First-principles data

thermal ALD of NbSi2 on Si-terminated NbSi2(10-12) from NbH3Cp2, then SiHCl3, then H2, doses: 10 Pa for 2 s then 100 Pa for 10 s then 100 Pa for 10 s, with 5 s purges
functional: a mean-field microkinetic model on rev-vdW-DF2 (worse than guessing on published processes)
remark: this model missed its lab check; the model has no sink for the precursor's carbon, so any that stays limits growth; saturation is unsure, as dense layers rebuild the surface; no growth of NbSi2, with solid NbC favoured; that may be false, as this functional puts deposition too far uphill; not yet steady
net Nb atom uptake per ALD cycle at 200 °C: -0.0051 atoms/nm²
net Si atom uptake per ALD cycle at 200 °C: -0.010 atoms/nm²